Calculated properties

compound  symmetry  case  method  remark  result
tetragonal PuNTe  P4/nmm, tetragonal  neutral vacant N site, 24-atom supercell  rVV10  -  density of states within about 0.4 eV of the Fermi level 1.530 states/eV per atom; spin polarisation near the Fermi level 69.15 %; net spin moment of the cell 30.6 μB; largest spin moment on one atom 3.672 μB
B2 NiMn  Pm3̄m, cubic  Cd incorporated on the Mn sublattice, substitution level 1/16  MVS  -  density of states within about 0.4 eV of the Fermi level 0.481 states/eV per atom; spin polarisation near the Fermi level -35.19 %; net spin moment of the cell 70.38 μB; largest spin moment on one atom 3.748 μB
tetragonal Sr₂Au₃ZnGa₄  P4̄m2, tetragonal  neutral vacant Sr site, 40-atom supercell  r2SCAN+rVV10+SOC  -  density of states within about 0.4 eV of the Fermi level 0.441 states/eV per atom
Ti3MnRh2  P4/mmm  neutral Ti-on-Mn antisite, 24-atom cell  r2SCAN+rVV10  -  density of states within about 0.4 eV of the Fermi level 0.772 states/eV per atom
cubic CaLaPt₄  F4̄3m, cubic  Ni incorporated on the Pt sublattice, substitution level 1/16  r2SCAN+rVV10  -  density of states within about 0.4 eV of the Fermi level 0.570 states/eV per atom
cubic AuIn₂  Fm3̄m, cubic  Bi incorporated on the In sublattice, substitution level 1/16  r2SCAN+rVV10  -  density of states within about 0.4 eV of the Fermi level 0.322 states/eV per atom
Sn4SiGe3  Pmm2  neutral Sn vacancy (site 4 of 4), 32-atom cell  GGA-PBEsol  -  density of states within about 0.4 eV of the Fermi level 0.237 states/eV per atom
tetragonal TaPd₅Al  P4/mmm, tetragonal  neutral Pd-on-Ta antisite defect, 28-atom supercell  GGA-PBEsol  -  density of states within about 0.4 eV of the Fermi level 0.339 states/eV per atom
TiWRu3Co3  P-4m2  Hf substituting for Ti, 1 in 4  HSE  -  density of states within about 0.4 eV of the Fermi level 0.647 states/eV per atom
RuCo2Ni3Al6  I4mm  neutral Ni vacancy (site 2 of 3), 24-atom cell  GGA-PBEsol  -  density of states within about 0.4 eV of the Fermi level 0.535 states/eV per atom; net spin moment of the cell 0.000 μB; largest spin moment on one atom 0.000 μB
Sc2PTe2  -  Cl substituting for Te in a sheet, 12.5% Cl  HSE  -  density of states within about 0.4 eV of the Fermi level 0.321 states/eV per atom
cubic FeZrF₆  -  neutral vacant Zr site, 32-atom supercell  r²SCAN  doubtful: the run may have ended in a false, metastable or unconverged electronic or spin state  density of states within about 0.4 eV of the Fermi level 0.246 states/eV per atom
orthorhombic FeGaGe  Fddd, orthorhombic  Sn incorporated on the Ge sublattice, substitution level 1/12  HSE  -  density of states within about 0.4 eV of the Fermi level 0.303 states/eV per atom; spin polarisation near the Fermi level -4.74 %; net spin moment of the cell 21.26 μB; largest spin moment on one atom 2.283 μB
monoclinic Bi₃SeS₃  P2₁/m, monoclinic  -  r2SCAN+D3(BJ)  -  density of states within about 0.4 eV of the Fermi level 0.257 states/eV per atom
AlB2-type ZrB₂  -  -  MS1  -  density of states within about 0.4 eV of the Fermi level 0.102 states/eV per atom
tetragonal VMnIr₂  P4/mmm, tetragonal  neutral vacant Ir site, 32-atom supercell  GGA-PBEsol  doubtful  density of states within about 0.4 eV of the Fermi level 0.877 states/eV per atom; spin polarisation near the Fermi level -21.00 %; net spin moment of the cell 13.47 μB; largest spin moment on one atom 2.314 μB
FeAl6  Cmcm  As substituting for Al (site 3 of 3), 1 in 24  HSE12  -  density of states within about 0.4 eV of the Fermi level 0.250 states/eV per atom
hexagonal Ti₄InSnC₂  P6̄m2, hexagonal  Mg incorporated on the In sublattice, substitution level 1/4  r2SCAN+SOC  -  density of states within about 0.4 eV of the Fermi level 0.408 states/eV per atom
rhombohedral Cu₄Zn₃  R3̄, rhombohedral  Al incorporated on the Zn sublattice, substitution level 1/12  WC  -  density of states within about 0.4 eV of the Fermi level 0.261 states/eV per atom
hexagonal CoMg₈  P6̄2m, hexagonal  -  r2SCAN-L  -  density of states within about 0.4 eV of the Fermi level 0.568 states/eV per atom
FeNi2  P-62m  neutral Fe vacancy (site 1 of 2), 27-atom cell  HSE  doubtful: the cells may be in different spin or electronic states, so their differences needn't come from the stated change  density of states within about 0.4 eV of the Fermi level 0.290 states/eV per atom; spin polarisation near the Fermi level -18.27 %; net spin moment of the cell 41.47 μB; largest spin moment on one atom 3.483 μB
rhombohedral Mg₄RhPd₂Au  R3̄m, rhombohedral  -  BLYP  -  density of states within about 0.4 eV of the Fermi level 0.366 states/eV per atom
trigonal Co₂NiCu₃  P3m1, trigonal  Ga incorporated on the Ni sublattice (next to 6 Cu and 6 Ni), dopant: Ga, 25%  GGA-PBEsol  -  density of states within about 0.4 eV of the Fermi level 0.850 states/eV per atom; spin polarisation near the Fermi level -54.44 %; net spin moment of the cell 14.31 μB; largest spin moment on one atom 1.670 μB
TiTa2WN4  P3m1  -  HSE  -  density of states within about 0.4 eV of the Fermi level 0.169 states/eV per atom; shear modulus (Hill average) 262.2 GPa; Young's modulus (Hill average) 632.0 GPa; elastic constant C11 710.8 GPa; elastic constant C12 199.2 GPa; elastic constant C13 139.9 GPa
tetragonal Sr₂ScIr₄Ge₃  P4̄m2, tetragonal  Sb incorporated on the Ge sublattice (4-fold site), substitution level 1/12  r²SCAN  -  density of states within about 0.4 eV of the Fermi level 0.345 states/eV per atom
Ba2Pd3AuIn4  C222  -  GGA-PBEsol  -  density of states within about 0.4 eV of the Fermi level 0.568 states/eV per atom
tetragonal YPt₂Cu  P4/mmm, tetragonal  Ni incorporated on the Pt sublattice, substitution level 1/16  GGA-PBEsol  -  density of states within about 0.4 eV of the Fermi level 0.176 states/eV per atom
YNiAl4  P21/m  neutral Ni vacancy, 24-atom cell  GGA-PBEsol  -  density of states within about 0.4 eV of the Fermi level 0.342 states/eV per atom
Hf3TiBi4  Pmmn  neutral Hf vacancy (next to 5 Bi, 3 Hf and 1 Ti), 32-atom cell  OFR2  -  density of states within about 0.4 eV of the Fermi level 0.782 states/eV per atom
Ca2Ag5Zn2  P4/mmm  Cd substituting for Zn, 1 in 8  r2SCAN+SOC  -  density of states within about 0.4 eV of the Fermi level 0.366 states/eV per atom
HfIrRh2  P4/mmm  Co substituting for Rh, 1 in 16  r2SCAN+rVV10  -  density of states within about 0.4 eV of the Fermi level 0.789 states/eV per atom; spin polarisation near the Fermi level -1.95 %
tetragonal Sc₂Ti₂Sn₂O  I4/mmm, tetragonal  neutral vacant O site, 35-atom supercell  DFT-LDA  -  density of states within about 0.4 eV of the Fermi level 0.929 states/eV per atom